Calculated properties

compound, system, functional, remark, quadrupole coupling C_Q of ¹⁷O [MHz], field-gradient asymmetry η
amorphous InGaZnO4 (cooled at 270 K/ps), "O atom (bonded to 1 In, 1 Ga and 2 Zn at 1.94 to 2.28 Å), defect-free, quenched sample 7", r²SCAN, such values missed their lab check; a learned potential made the glass, 2.43, 0.54